(301) Cs₂(N₃)Br surface (space group I4/mmm)
functional: r²SCAN+rVV10
surface energy: 0.24 J/m2